Relaxed structures from a DFT study of these cases:
- Pt in place of one Ta atom 0.6 Å below the N-terminated ε-TaN(10-11) surface
- Pt in place of one Ta atom 0.9 Å below the N-terminated ε-TaN(10-11) surface
- Pt in place of one Ta atom 3.3 Å below the N-terminated ε-TaN(10-11) surface

They can include metastable forms, forms that only their symmetry keeps from distorting, and reference structures, such as a clean host or a free molecule. Many lattices were held, and may come from another functional. Learned potentials proposed many of the starting structures, and made any amorphous part.

A slab (45 N, 1 Pt and 44 Ta atoms), relaxed in rev-vdW-DF2 with the first 33 atoms held:
90
Lattice="9.488 0 0 -3.4012 8.8574 0 0 0 25.2" pbc="T T F"
N 0.359 2.33 5.5
N 5.551 5.282 5.5
N 1.255 8.235 5.5
Ta 6.535 0.306 6.053
Ta 2.239 3.258 6.053
Ta -2.057 6.211 6.053
Ta 0.359 0.523 6.462
N 7.238 2.316 6.462
Ta 5.551 3.475 6.462
N 2.942 5.268 6.462
Ta 1.254 6.428 6.462
N -1.355 8.221 6.462
Ta 3.671 0.74 6.87
Ta -0.625 3.692 6.87
Ta 4.566 6.645 6.87
N 3.864 2.828 7.423
N -0.433 5.78 7.423
N 4.759 8.732 7.423
N 5.551 0.68 7.949
N 1.254 3.633 7.949
N 6.446 6.585 7.949
Ta 7.431 1.608 8.502
Ta 3.134 4.561 8.502
Ta -1.162 7.513 8.502
N 2.942 0.666 8.91
Ta 1.254 1.825 8.91
N -1.355 3.619 8.91
Ta 6.446 4.778 8.91
N 3.837 6.571 8.91
Ta 2.15 7.73 8.91
Ta 4.566 2.043 9.318
Ta 0.27 4.995 9.318
Ta 5.462 7.948 9.318
N -0.43 1.182 9.875
N 4.765 4.13 9.88
N 0.468 7.082 9.878
N 6.447 1.985 10.408
N 2.149 4.93 10.404
N -2.145 7.882 10.405
Ta 8.327 2.918 10.959
Ta 4.032 5.865 10.951
Ta -0.262 8.814 10.951
N 4.727 7.883 11.349
Ta 6.444 0.177 11.356
N 3.846 1.967 11.363
Ta 2.159 3.123 11.354
N -0.461 4.924 11.37
Ta -2.145 6.08 11.366
Ta 0.275 0.398 11.765
Ta 5.476 3.359 11.793
Ta 1.163 6.294 11.779
N 0.473 2.49 12.319
N 5.66 5.443 12.338
N 1.363 8.378 12.32
N 2.161 0.317 12.848
N 3.034 6.225 12.838
N 7.351 3.302 12.88
Ta 4.046 1.257 13.406
Ta -0.254 4.217 13.433
Ta 4.896 7.194 13.389
N 9.038 0.325 13.799
Ta 7.36 1.478 13.812
N 4.759 3.273 13.825
Ta 3.064 4.414 13.79
N 0.431 6.205 13.827
Ta -1.272 7.368 13.822
Ta 1.178 1.684 14.206
Ta 2.053 7.581 14.232
Ta 6.36 4.691 14.297
N 6.467 6.795 14.664
N 5.671 0.816 14.756
N 1.394 3.766 14.761
N 3.05 1.583 15.255
N -1.215 4.453 15.337
N 3.958 7.5 15.307
Ta 4.935 2.587 15.903
Ta 0.79 5.517 15.905
Ta 5.938 8.51 15.887
N 0.449 1.636 16.24
Ta 8.189 2.647 16.238
N 5.484 4.528 16.213
Ta 3.893 5.624 16.191
N 1.379 7.543 16.308
Ta -0.348 8.663 16.278
Pt -1.584 6.153 16.534
Ta 6.377 0.107 16.567
Ta 2.115 3.008 16.568
N 6.527 1.994 17.135
N 2.29 4.896 17.158
N -1.996 8.063 17.154

A slab (45 N, 1 Pt and 44 Ta atoms), relaxed in rev-vdW-DF2 with the first 33 atoms held:
90
Lattice="9.488 0 0 -3.4012 8.8574 0 0 0 25.2" pbc="T T F"
N 0.359 2.33 5.5
N 5.551 5.282 5.5
N 1.255 8.235 5.5
Ta 6.535 0.306 6.053
Ta 2.239 3.258 6.053
Ta -2.057 6.211 6.053
Ta 0.359 0.523 6.462
N 7.238 2.316 6.462
Ta 5.551 3.475 6.462
N 2.942 5.268 6.462
Ta 1.254 6.428 6.462
N -1.355 8.221 6.462
Ta 3.671 0.74 6.87
Ta -0.625 3.692 6.87
Ta 4.566 6.645 6.87
N 3.864 2.828 7.423
N -0.433 5.78 7.423
N 4.759 8.732 7.423
N 5.551 0.68 7.949
N 1.254 3.633 7.949
N 6.446 6.585 7.949
Ta 7.431 1.608 8.502
Ta 3.134 4.561 8.502
Ta -1.162 7.513 8.502
N 2.942 0.666 8.91
Ta 1.254 1.825 8.91
N -1.355 3.619 8.91
Ta 6.446 4.778 8.91
N 3.837 6.571 8.91
Ta 2.15 7.73 8.91
Ta 4.566 2.043 9.318
Ta 0.27 4.995 9.318
Ta 5.462 7.948 9.318
N -0.428 1.179 9.878
N 4.762 4.132 9.877
N 0.467 7.084 9.879
N 6.446 1.98 10.407
N 2.149 4.933 10.408
N -2.146 7.886 10.398
Ta 8.333 2.915 10.954
Ta 4.028 5.871 10.951
Ta -0.265 8.823 10.953
Ta 6.443 0.175 11.363
N 3.838 1.975 11.372
Ta 2.154 3.129 11.364
N -0.453 4.919 11.369
Ta -2.142 6.077 11.351
N 4.732 7.882 11.366
Ta 0.278 0.399 11.775
Ta 5.466 3.355 11.772
Ta 1.167 6.302 11.778
N 0.479 2.481 12.342
N 5.652 5.44 12.314
N 1.354 8.393 12.326
N 7.351 3.286 12.847
N 2.162 0.326 12.865
N 3.053 6.244 12.854
Ta 4.039 1.278 13.423
Ta -0.256 4.208 13.434
Ta 4.942 7.177 13.407
Ta -1.271 7.346 13.746
N 9.052 0.322 13.804
Ta 7.354 1.479 13.811
N 4.734 3.284 13.809
Ta 3.041 4.441 13.827
N 0.44 6.218 13.81
Ta 6.364 4.655 14.21
Ta 2.078 7.599 14.225
Ta 1.166 1.69 14.266
N 5.649 0.831 14.748
N 1.347 3.792 14.791
N 6.544 6.734 14.751
N 3.069 1.653 15.334
N -1.256 4.57 15.299
N 3.957 7.52 15.276
Ta 4.91 2.675 15.867
Ta 0.649 5.668 15.939
Pt -0.452 8.386 15.92
Ta 5.771 8.613 15.97
Ta 8.106 2.723 16.23
N 0.367 1.695 16.312
N 5.593 4.641 16.278
Ta 3.826 5.667 16.254
N 1.507 7.504 16.383
Ta 6.367 0.122 16.532
Ta 2.078 3.075 16.57
Ta 7.13 6.048 16.59
N 6.433 2.03 17.127
N 2.196 4.96 17.157
N 6.126 7.416 17.466

A slab (45 N, 1 Pt and 44 Ta atoms), relaxed in rev-vdW-DF2 with the first 33 atoms held:
90
Lattice="9.488 0 0 -3.4012 8.8574 0 0 0 25.2" pbc="T T F"
N 0.359 2.33 5.5
N 5.551 5.282 5.5
N 1.255 8.235 5.5
Ta 6.535 0.306 6.053
Ta 2.239 3.258 6.053
Ta -2.057 6.211 6.053
Ta 0.359 0.523 6.462
N 7.238 2.316 6.462
Ta 5.551 3.475 6.462
N 2.942 5.268 6.462
Ta 1.254 6.428 6.462
N -1.355 8.221 6.462
Ta 3.671 0.74 6.87
Ta -0.625 3.692 6.87
Ta 4.566 6.645 6.87
N 3.864 2.828 7.423
N -0.433 5.78 7.423
N 4.759 8.732 7.423
N 5.551 0.68 7.949
N 1.254 3.633 7.949
N 6.446 6.585 7.949
Ta 7.431 1.608 8.502
Ta 3.134 4.561 8.502
Ta -1.162 7.513 8.502
N 2.942 0.666 8.91
Ta 1.254 1.825 8.91
N -1.355 3.619 8.91
Ta 6.446 4.778 8.91
N 3.837 6.571 8.91
Ta 2.15 7.73 8.91
Ta 4.566 2.043 9.318
Ta 0.27 4.995 9.318
Ta 5.462 7.948 9.318
N -0.432 1.181 9.874
N 4.762 4.13 9.877
N 0.467 7.079 9.868
N 6.445 1.979 10.403
N 2.149 4.924 10.406
N -2.144 7.885 10.424
Ta 8.324 2.92 10.95
Ta -0.265 8.819 10.941
Ta 4.032 5.865 10.952
Ta 6.438 0.17 11.356
N 3.846 1.973 11.362
Ta 2.15 3.115 11.359
N -0.456 4.933 11.387
Ta -2.147 6.077 11.363
N 4.721 7.875 11.356
Ta 0.258 0.398 11.767
Ta 5.465 3.352 11.773
Ta 1.174 6.292 11.773
N 0.457 2.489 12.318
N 5.663 5.449 12.333
N 1.355 8.38 12.313
N 2.143 0.379 12.812
N 7.337 3.271 12.841
N 3.051 6.234 12.852
Ta 4.018 1.258 13.403
Ta -0.267 4.199 13.425
Ta 4.917 7.169 13.411
N 9.034 0.304 13.808
Ta 7.348 1.462 13.798
N 4.727 3.247 13.806
Ta 3.052 4.419 13.806
N 0.489 6.161 13.825
Ta 1.167 1.679 14.203
Ta 6.339 4.624 14.228
Pt -1.033 7.6 14.163
Ta 2.051 7.587 14.225
N 5.647 0.826 14.752
N 1.361 3.761 14.758
N 6.513 6.742 14.796
N 3.033 1.569 15.297
N -1.266 4.55 15.292
N 3.914 7.495 15.286
Ta 4.941 2.619 15.892
Ta 0.652 5.59 15.878
Ta 5.806 8.559 15.902
Ta 8.184 2.699 16.212
Ta 3.892 5.642 16.223
N 0.443 1.648 16.271
N 5.619 4.588 16.295
N 1.323 7.594 16.337
Ta -0.38 8.674 16.419
Ta -2.235 6.045 16.494
Ta 6.383 0.131 16.559
Ta 2.068 3.063 16.564
N 6.538 2.028 17.108
N 2.228 4.974 17.098
N -2.089 7.948 17.129

A slab (45 N, 1 Pt and 44 Ta atoms), relaxed in rev-vdW-DF2 with the first 33 atoms held:
90
Lattice="9.488 0 0 -3.4012 8.8574 0 0 0 25.2" pbc="T T F"
N 0.359 2.33 5.5
N 5.551 5.282 5.5
N 1.255 8.235 5.5
Ta 6.535 0.306 6.053
Ta 2.239 3.258 6.053
Ta -2.057 6.211 6.053
Ta 0.359 0.523 6.462
N 7.238 2.316 6.462
Ta 5.551 3.475 6.462
N 2.942 5.268 6.462
Ta 1.254 6.428 6.462
N -1.355 8.221 6.462
Ta 3.671 0.74 6.87
Ta -0.625 3.692 6.87
Ta 4.566 6.645 6.87
N 3.864 2.828 7.423
N -0.433 5.78 7.423
N 4.759 8.732 7.423
N 5.551 0.68 7.949
N 1.254 3.633 7.949
N 6.446 6.585 7.949
Ta 7.431 1.608 8.502
Ta 3.134 4.561 8.502
Ta -1.162 7.513 8.502
N 2.942 0.666 8.91
Ta 1.254 1.825 8.91
N -1.355 3.619 8.91
Ta 6.446 4.778 8.91
N 3.837 6.571 8.91
Ta 2.15 7.73 8.91
Ta 4.566 2.043 9.318
Ta 0.27 4.995 9.318
Ta 5.462 7.948 9.318
N -0.442 1.183 9.862
N 4.766 4.13 9.877
N 0.47 7.086 9.881
N 6.44 1.976 10.412
N 2.157 4.907 10.405
N -2.149 7.887 10.403
Ta 8.313 2.926 10.94
Ta 4.032 5.85 10.956
Ta -0.242 8.844 11.003
N 3.862 1.964 11.306
Ta 2.183 3.091 11.348
Ta 6.421 0.164 11.368
N -0.461 4.937 11.356
Ta -2.146 6.086 11.368
N 4.708 7.861 11.359
Ta 0.225 0.39 11.751
Ta 5.434 3.308 11.812
Ta 1.192 6.287 11.779
N 0.443 2.507 12.273
N 5.661 5.431 12.33
N 1.378 8.322 12.297
N 2.036 0.302 12.787
N 7.35 3.297 12.831
N 3.062 6.191 12.882
Ta -0.261 4.254 13.403
Ta 4.921 7.15 13.419
N 8.987 0.299 13.793
Ta 7.344 1.494 13.82
Ta 3.116 4.338 13.828
N 0.451 6.258 13.836
Ta -1.244 7.418 13.802
N 4.863 3.256 13.856
Ta 1.016 1.729 14.151
Ta 6.401 4.658 14.22
Ta 2.068 7.654 14.216
Pt 3.469 1.176 14.345
N 1.336 3.795 14.739
N 6.578 6.749 14.768
N 5.769 0.8 14.885
N -1.212 4.568 15.324
N 3.957 7.458 15.286
Ta 5.083 2.57 15.913
Ta 0.706 5.578 15.89
Ta 5.905 8.519 15.885
N 0.485 1.643 16.233
Ta 8.238 2.686 16.211
Ta 3.909 5.619 16.225
N 5.671 4.597 16.299
N 1.396 7.58 16.363
Ta 2.192 2.913 16.508
Ta -0.314 8.648 16.514
Ta 6.533 0.04 16.612
Ta -2.191 6.042 16.566
N 2.299 4.854 17.084
N 6.675 1.938 17.176
N -2.051 7.921 17.186
N 3.545 1.647 17.258
